First-principles data

Na2O2 [P-62m] by r2SCAN -> electronic permittivity 2.36, ionic permittivity 2.93, refractive index 1.54, birefringence 0.162, reflectance below the gap 0.045, electronic polarisability 3.61 Å³ per formula unit
Ge3Mg2O8 [C2/m] by r2SCAN -> electronic permittivity 3.28, ionic permittivity 6.04, refractive index 1.81, birefringence 0.143, reflectance below the gap 0.083, electronic polarisability 13.9 Å³ per formula unit
NiSb2O4 [P42/mbc] by r²SCAN+U and HSE06 -> electronic permittivity 4.53, ionic permittivity 4.96, refractive index 2.13, birefringence 0.058, reflectance below the gap 0.130, electronic polarisability 13.7 Å³ per formula unit
pyrochlore Lu2Ge2O7 [Fd-3m] by r2SCAN -> electronic permittivity 4.10, ionic permittivity 14.2, refractive index 2.02, birefringence 0.000, reflectance below the gap 0.115, electronic polarisability 14.3 Å³ per formula unit
CuO8P2V [P21/m] by HSE06 -> electronic permittivity 3.68, refractive index 1.92, birefringence 0.145, reflectance below the gap 0.099, electronic polarisability 15.2 Å³ per formula unit
GeIn2S [I-42d] by r²SCAN and r²SCAN+rVV10 -> electronic permittivity 11.9, ionic permittivity 4.87, refractive index 3.45, birefringence 0.241, reflectance below the gap 0.304, electronic polarisability 20.5 Å³ per formula unit
SrCuInS3 [P21/m] by r2SCAN -> electronic permittivity 6.42, ionic permittivity 10.0, refractive index 2.53, birefringence 0.339, reflectance below the gap 0.188, electronic polarisability 20.1 Å³ per formula unit
rhombohedral FOY [R-3m] by HSE06 -> electronic permittivity 3.09, refractive index 1.76, birefringence 0.057, reflectance below the gap 0.076, electronic polarisability 3.86 Å³ per formula unit [measured: FOY (orthorhombic): refractive index = 1.76 (at 589 nm)]
MgS7Y4 [Cm] by r2SCAN -> electronic permittivity 6.23, ionic permittivity 21.1, refractive index 2.50, birefringence 0.095, reflectance below the gap 0.183, electronic polarisability 40.2 Å³ per formula unit
CdCu2GeS2Te2 [C2] by r2SCAN -> electronic permittivity 11.3, ionic permittivity 2.78, refractive index 3.36, birefringence 0.268, reflectance below the gap 0.293, electronic polarisability 35.4 Å³ per formula unit
Sr2InAlS5 [Cmc21] by r2SCAN -> electronic permittivity 5.17, ionic permittivity 9.32, refractive index 2.27, birefringence 0.081, reflectance below the gap 0.152, electronic polarisability 29.2 Å³ per formula unit
VAs2O7 [P21] by r²SCAN+U and HSE06 -> electronic permittivity 3.59, ionic permittivity 9.13, refractive index 1.89, birefringence 0.138, reflectance below the gap 0.095, electronic polarisability 15.2 Å³ per formula unit
O6PdSr4 [R-3c] by HSE06 -> electronic permittivity 4.28, refractive index 2.07, birefringence 0.052, reflectance below the gap 0.121, electronic polarisability 20.3 Å³ per formula unit
BaCo2O8V2 [R-3] by HSE06 -> electronic permittivity 4.08, refractive index 2.02, birefringence 0.068, reflectance below the gap 0.114, electronic polarisability 20.2 Å³ per formula unit
MnIn3O6 [R-3] by HSE06 -> electronic permittivity 4.73, refractive index 2.18, birefringence 0.006, reflectance below the gap 0.137, electronic polarisability 16.5 Å³ per formula unit
GdNbO4 [P2/c] by r²SCAN and HSE06 -> electronic permittivity 4.38, ionic permittivity 12.4, refractive index 2.09, birefringence 0.092, reflectance below the gap 0.125, electronic polarisability 9.55 Å³ per formula unit
Cl6TeTl2 [Fm-3m] by r²SCAN and r²SCAN+rVV10 (remark: has imaginary modes) -> electronic permittivity 4.25, refractive index 2.06, birefringence 0.000, reflectance below the gap 0.120, electronic polarisability 31.0 Å³ per formula unit, highest polar longitudinal frequency 298 cm-1
Mg3O4Zn [R-3m] by r2SCAN -> electronic permittivity 3.34, ionic permittivity 9.20, refractive index 1.83, birefringence 0.016, reflectance below the gap 0.086, electronic polarisability 7.86 Å³ per formula unit
Ba8SrB6N12 [Pm-3m] by HSE06 -> electronic permittivity 3.95, refractive index 1.99, birefringence 0.000, reflectance below the gap 0.109, electronic polarisability 60.0 Å³ per formula unit
Bi6WO12 [R-3] by HSE06 -> electronic permittivity 5.62, refractive index 2.37, birefringence 0.015, reflectance below the gap 0.165, electronic polarisability 42.7 Å³ per formula unit
BBaCuLaO5 [P4bm] by r²SCAN and HSE06 -> electronic permittivity 4.06, ionic permittivity 12.2, refractive index 2.01, birefringence 0.137, reflectance below the gap 0.113, electronic polarisability 14.1 Å³ per formula unit
CaFe4O6 [Cmcm] by HSE06 -> electronic permittivity 5.72, refractive index 2.39, birefringence 0.208, reflectance below the gap 0.168, electronic polarisability 17.0 Å³ per formula unit
CuMgO2 [Cmme] by HSE06 -> electronic permittivity 4.70, refractive index 2.17, birefringence 0.237, reflectance below the gap 0.136, electronic polarisability 4.97 Å³ per formula unit
Cr4Se3S3 [R3] by HSE06 -> electronic permittivity 10.9, refractive index 3.30, birefringence 0.085, reflectance below the gap 0.286, electronic polarisability 34.2 Å³ per formula unit
CsGdMo2O8 [P2/c] by HSE06 -> electronic permittivity 3.32, refractive index 1.82, birefringence 0.055, reflectance below the gap 0.085, electronic polarisability 20.6 Å³ per formula unit
F2Ga [C2/c] by HSE06 -> electronic permittivity 2.91, refractive index 1.71, birefringence 0.060, reflectance below the gap 0.068, electronic polarisability 3.72 Å³ per formula unit
HP2-SiS2 [P21/c] by r2SCAN -> electronic permittivity 4.46, ionic permittivity 1.60, refractive index 2.11, birefringence 0.105, reflectance below the gap 0.128, electronic polarisability 8.73 Å³ per formula unit
AsCuSSi [R3m] by r2SCAN -> electronic permittivity 10.3, ionic permittivity 1.27, refractive index 3.21, birefringence 0.051, reflectance below the gap 0.276, electronic polarisability 13.7 Å³ per formula unit
K2BeO2 [P21/c] by r2SCAN -> electronic permittivity 2.58, ionic permittivity 5.17, refractive index 1.61, birefringence 0.004, reflectance below the gap 0.054, electronic polarisability 6.54 Å³ per formula unit
BaFO2Sc [P4/mmm] by HSE06 -> electronic permittivity 3.64, refractive index 1.91, birefringence 0.085, reflectance below the gap 0.098, electronic polarisability 8.07 Å³ per formula unit
AsLaO3 [P21/m] by HSE06 -> electronic permittivity 4.31, refractive index 2.08, birefringence 0.042, reflectance below the gap 0.122, electronic polarisability 8.88 Å³ per formula unit
O4TeZn [Pnc2] by HSE06 -> electronic permittivity 4.13, refractive index 2.03, birefringence 0.053, reflectance below the gap 0.116, electronic polarisability 8.07 Å³ per formula unit